First-principles data

Compound  System  Theory  Mean length of the As atom's bonds to the host (in the top atomic layer) [Å]  Mean length of the As atom's bonds to the host (in the second atomic layer) [Å]  Mean length of the As atom's bonds to the host (in the third atomic layer (between the dimer rows)) [Å]  Mean length of the As atom's bonds to the host (in the third atomic layer (under a dimer row)) [Å]  Mean length of the As atom's bonds to the host (in the fourth atomic layer (between the dimer rows)) [Å]  Mean length of the As atom's bonds to the host (in the fourth atomic layer (under a dimer row)) [Å]
H-covered Si(001)-2×1, strained by +1.5% in its plane  neutral As atom on Si's site, 2.44 nm² cell  r2SCAN+rVV10  2.44  2.44  2.48  2.42  2.46  2.41